Computed values

We ran HSE06 on the Ca–W complex (Ca_Hf–W_Hf) in m-hafnia (charge -2, spin 1, about C1 symmetry, nucleus: O with 1 W at 1.97 Å, 1 Hf at 2.00 Å and 1 Ca at 2.34 Å, 1.97 Å from the atom with the most spin) and found that its isotropic part of the ¹⁷O hyperfine tensor is 0.80 MHz, its axial component of the ¹⁷O hyperfine tensor, (A∥ − A_iso)/2 is -2.90 MHz, its ¹⁷O quadrupole coupling constant is -2.87 MHz, its ηQ is 0.58, its atomic spin population (Voronoi partitioning) is 0.069 electrons and its l = 1 component of the spin population in the atom's PAW sphere is 0.018 electrons. We ran DD-PBE0 on HSE06 geometries on the Ca–vacancy complex (Ca_Al–V_O) in α-aluminum oxide (#167) (charge 0, spin 1/2, about C1 symmetry, nucleus: O with 4 Al at 1.91 to 1.97 Å, 4.22 Å from the atom with the most spin) and found that its isotropic part of the ¹⁷O hyperfine tensor is -27.2 MHz, its axial component of the ¹⁷O hyperfine tensor, (A∥ − A_iso)/2 is -4.29 MHz, its ¹⁷O quadrupole coupling constant is 2.89 MHz and its atomic spin population (Voronoi partitioning) is 0.033 electrons. We ran r2SCAN on HSE06 geometries on the Al–Fe complex (Al_Ga–Fe_Ga) in monoclinic gallium(III) oxide (charge +1, spin 2, on the Ga site with 6 O at a mean 2.00 Å and the Ga site with 6 O at a mean 2.00 Å, about C1 symmetry, nucleus: O with 2 Ga at 1.87 to 1.99 Å, 1 Al at 1.97 Å and 1 Fe at 2.18 Å, 2.18 Å from the atom with the most spin) (remark: the ground state is unsure; in a test radical the isotropic part was over 25% off the all-electron value) and found that its isotropic part of the ¹⁷O hyperfine tensor is -13.7 MHz and its axial component of the ¹⁷O hyperfine tensor, (A∥ − A_iso)/2 is -4.25 MHz. We ran PBEsol on HSE06 geometries on Pd on Zr's site in monoclinic ZrO2 (P21/c) (charge -1, spin 1/2, about C1 symmetry, nucleus: O with 1 Pd at 1.97 Å and 2 Zr at 2.06 to 2.09 Å, 1.97 Å from the atom with the most spin) and found that its isotropic part of the ¹⁷O hyperfine tensor is -8.04 MHz, its axial component of the ¹⁷O hyperfine tensor, (A∥ − A_iso)/2 is -4.33 MHz, its ¹⁷O quadrupole coupling constant is -6.20 MHz and its atomic spin population (Voronoi partitioning) is 0.024 electrons. When Ga on Mg's site next to Ga on Mg's site in MgO (Fm-3m) (charge +1, spin 1/2, about C2v symmetry, nucleus: O with 2 Ga at 2.03 to 2.27 Å and 4 Mg at 2.05 to 2.21 Å, 2.27 Å from the atom with the most spin, mean of 2 alike) is calculated with HSE06 (remark: this charge is never the stable one), the isotropic part of the ¹⁷O hyperfine tensor is -143 MHz, the axial component of the ¹⁷O hyperfine tensor, (A∥ − A_iso)/2 is -10.5 MHz, the ¹⁷O quadrupole coupling constant is -2.36 MHz, the ηQ is 0.34, the atomic spin population (Voronoi partitioning) is 0.079 electrons and the local s-channel spin population (PAW-sphere projection) is 0.015 electrons. We ran PBEsol on HSE06 geometries on F on O's site next to Ti on Hf's site in HfSiO4 (I41/amd) (charge 0, spin 1/2, about Cs symmetry, nucleus: O with 1 Si at 1.62 Å, 1 Ti at 2.01 Å and 1 Hf at 2.21 Å, 2.01 Å from the atom with the most spin) and found that its isotropic part of the ¹⁷O hyperfine tensor is 7.24 MHz, its axial component of the ¹⁷O hyperfine tensor, (A∥ − A_iso)/2 is -1.61 MHz and its atomic spin population (Voronoi partitioning) is 0.016 electrons. When the Mg–S complex (Mg_Si–S_O) in α-quartz silica (charge -1, spin 1/2, about C1 symmetry, nucleus: O with 1 Si at 1.57 Å and 1 Mg at 1.89 Å, 2.67 Å from the atom with the most spin) is calculated with PBEsol on HSE06 geometries, the isotropic part of the ¹⁷O hyperfine tensor is -43.6 MHz, the axial component of the ¹⁷O hyperfine tensor, (A∥ − A_iso)/2 is -25.1 MHz, the ¹⁷O quadrupole coupling constant is -2.23 MHz and the atomic spin population (Voronoi partitioning) is 0.164 electrons. We ran DD-PBE0 on HSE06 geometries on Al on Y's site next to N on O's site in cubic Y2O3 (Ia-3) (charge +2, spin 1/2, on the Y site with 6 O at a mean 2.28 Å, about C1 symmetry, nucleus: O with 4 Y at 2.24 to 2.34 Å, 3.07 Å from the atom with the most spin) and found that its isotropic part of the ¹⁷O hyperfine tensor is -2.63 MHz, its axial component of the ¹⁷O hyperfine tensor, (A∥ − A_iso)/2 is -1.70 MHz, its ¹⁷O quadrupole coupling constant is 0.72 MHz and its atomic spin population (Voronoi partitioning) is 0.009 electrons. We ran HSE06 on a S-for-O substitution (S_O) in alpha-quartz germania (charge +1, spin 1/2, about C1 symmetry, nucleus: O with 2 Ge at 1.74 to 1.75 Å, 3.39 Å from the atom with the most spin) (remark: a lower, rearranged state exists) and found that its isotropic part of the ¹⁷O hyperfine tensor is -4.53 MHz, its axial component of the ¹⁷O hyperfine tensor, (A∥ − A_iso)/2 is -1.85 MHz, its ¹⁷O quadrupole coupling constant is -7.43 MHz, its ηQ is 0.66, its atomic spin population (Voronoi partitioning) is 0.013 electrons and its local s-channel spin population (PAW-sphere projection) is 0.001 electrons. We ran PBEsol on HSE06 geometries on C on O's site next to Ti on Hf's site in HfZrO4 (Pc) (polar orthorhombic phase, Hf and Zr in alternate (001) planes, charge -1, spin 1/2, on the O site with 2 Hf and 1 Zr at a mean 2.11 Å, about C1 symmetry, nucleus: O with 2 Hf at 2.04 to 2.15 Å and 1 Zr at 2.15 Å, 2.72 Å from the atom with the most spin) (remark: this charge is never the stable one) and found that its isotropic part of the ¹⁷O hyperfine tensor is -14.4 MHz, its axial component of the ¹⁷O hyperfine tensor, (A∥ − A_iso)/2 is -7.09 MHz, its ¹⁷O quadrupole coupling constant is 1.39 MHz and its atomic spin population (Voronoi partitioning) is 0.048 electrons.